C (space group Fd3̄m, No. 227), Sn substituting for C at the 90° Shockley partial, Burgers vector 1/6⟨112⟩, line along ⟨110⟩, glide plane (111), core structure: glide set, with the double-period reconstruction, one defect per 10.1 Å of line
functional: DFT (r2SCAN)
dNN(Sn), bulk, q = 0: 1.88 angstrom
Löwdin atomic charge on Sn in the bulk (q = 0): 1.38 e
relaxation volume in the bulk, charge state 0: 17.1 Å^3

extra Sn atom in H-free amorphous silicon oxycarbide with 9% C, charge state q = +2, lowest-energy site per supercell, averaged over supercells
functional: DFT (r2SCAN)
remark: this method missed its lab check; the glass is a bond-switching model
minimum interatomic distance to Sn: 2.07 angstrom